Calculated properties

Calculations on gaseous MoCp(CO)3 (name: tricarbonyl(cyclopentadienyl)molybdenum) with binary-encounter-Bethe (BEB) theory on G0W0 levels//ωB97X-D3(BJ) (remark: not checked against measurements) yield a maximum of the total ionization cross section σ_ion(E) for electron collisions of 26.8 Å² and an electron ionization (EI) cross-section peak energy of 78 eV.
Calculations on gaseous Nb(O)Me2 (name: dimethyloxoniobium) with binary-encounter-Bethe (BEB) theory on G0W0 levels//ωB97X-D3(BJ) (remark: not checked against measurements) yield a maximum of the total ionization cross section σ_ion(E) for electron collisions of 13.7 Å² and an electron ionization (EI) cross-section peak energy of 73 eV.
With binary-encounter-Bethe (BEB) theory on G0W0 levels//ωB97X-D3(BJ), we obtain for gaseous SiHBr2I (name: dibromoiodosilane) (remark: this method missed its lab check) a maximum of the total ionization cross section σ_ion(E) for electron collisions of 17.2 Å².
With binary-encounter-Bethe (BEB) theory on G0W0 levels//ωB97X-D3(BJ), we obtain for gaseous SnH(OH)2 (name: hydridodihydroxotin) (remark: this method missed its lab check) a maximum of the total ionization cross section σ_ion(E) for electron collisions of 8.44 Å².
With binary-encounter-Bethe (BEB) theory on G0W0 levels//ωB97X-D3(BJ), we obtain for gaseous RuF6 (name: ruthenium hexafluoride) (remark: not checked against measurements) a maximum of the total ionization cross section σ_ion(E) for electron collisions of 11.4 Å² and an electron ionization (EI) cross-section peak energy of 118 eV.
Calculations on gaseous TeMe(NCO) (name: (isocyanato)(methyl)tellurium) with binary-encounter-Bethe (BEB) theory on G0W0 levels//ωB97X-D3(BJ) (remark: this method missed its lab check) yield a maximum of the total ionization cross section σ_ion(E) for electron collisions of 12.9 Å².
Calculations on gaseous Mg(NH2)2 (name: diamidomagnesium) with binary-encounter-Bethe (BEB) theory on Hartree-Fock orbitals with an ωB97M-V threshold (remark: this method missed its lab check) yield a maximum of the total ionization cross section σ_ion(E) for electron collisions of 8.54 Å².
Calculations on gaseous Mo(NtBu)2Br (name: bromobis(tert-butylimido)molybdenum) with binary-encounter-Bethe (BEB) theory on G0W0 levels//ωB97X-D3(BJ) (remark: not checked against measurements) yield a maximum of the total ionization cross section σ_ion(E) for electron collisions of 37.4 Å² and an electron ionization (EI) cross-section peak energy of 71 eV.
With binary-encounter-Bethe (BEB) theory on G0W0 levels//ωB97X-D3(BJ), we obtain for gaseous CHF2 (name: difluoromethyl radical) (remark: this method missed its lab check) a maximum of the total ionization cross section σ_ion(E) for electron collisions of 4.46 Å².
Calculations on gaseous AsH2(SiH3) (name: (silyl)arsine) with binary-encounter-Bethe (BEB) theory on G0W0 levels//ωB97X-D3(BJ) (remark: this method missed its lab check) yield a maximum of the total ionization cross section σ_ion(E) for electron collisions of 9.87 Å².
With binary-encounter-Bethe (BEB) theory on G0W0 levels//ωB97X-D3(BJ), we obtain for gaseous Ir(acac)(C2H4) (name: (acetylacetonato)(ethylene)iridium) (remark: not checked against measurements) a maximum of the total ionization cross section σ_ion(E) for electron collisions of 31.0 Å² and an electron ionization (EI) cross-section peak energy of 73 eV.
With binary-encounter-Bethe (BEB) theory on G0W0 levels//ωB97X-D3(BJ), we obtain for gaseous Sn(hmds)2 (name: bis(bis(trimethylsilyl)amido)tin) (remark: this method missed its lab check) a maximum of the total ionization cross section σ_ion(E) for electron collisions of 62.1 Å².